Simulation summary

compound & symmetry & system & method & remark & result \\
\hline
monoclinic fluorine & No. 12 & at 4.5 GPa & DD-r2SCANH & - & theoretical smallest direct gap 10.12 eV \\
trigonal La$_{3}$Te$_{2}$S & No. 164 & at 2 GPa & PBEsol & - & theoretical band gap 0.00 eV \\
triclinic SnC$_{2}$N$_{2}$S$_{2}$ & No. 2 & - & r2SCAN+rVV10 & without LO-TO splitting & top optical phonon 2146 cm-1 \\
HfTa2MoO6 & R3 & - & r²SCAN & doubtful: two programs disagree under PBEsol & lattice constant a 5.015 Å \\